Calculated properties

Ba1 Li1 Sb1 (P6$_3$/mmc), p-type transport | r2SCAN+SOC (remark: The undoped crystal's own electrons and holes change the coefficient by 10 μV/K or more up to 10¹⁸ per cm³ at 900 K, and the second set's often at heavier doping and lower temperature too. Those values hang on the gap, and on giving electrons and holes the same relaxation time. r2SCAN usually makes a gap too narrow. HSE06 gives these bands a gap of 1.04 eV) | Seebeck coefficient at 600 K (doping 1e+18 per cm³) 500 μV/K | Seebeck coefficient at 600 K (doping 1e+19 per cm³) 306 μV/K | Seebeck coefficient at 600 K (doping 1e+20 per cm³) 134 μV/K | Seebeck coefficient at 600 K (doping 1e+21 per cm³) 41 μV/K